Simulation summary

crystal	space group	system	theory	distance between the Ge-Ge neighbours that the load stretches most (at 0% shear strain) [Å]	distance between the Ge-Ge neighbours that the load stretches most (at 1.4% shear strain) [Å]	distance between the Ge-Ge neighbours that the load stretches most (at 3.5% shear strain) [Å]	distance between the Ge-Ge neighbours that the load stretches most (at 7% shear strain) [Å]	distance between the Ge-Ge neighbours that the load stretches most (at 10.5% shear strain) [Å]	distance between the Ge-Ge neighbours that the load stretches most (at 14% shear strain) [Å]
Ge	Fd-3m	ordered alloy with Al on 1 of 16 Ge sites, neutral Ge15Al cell of symmetry F-43m, in shear on (111) along [11-2], other stresses relaxed	r2SCAN meta-GGA	2.454	2.457	2.461	2.470	2.481	2.492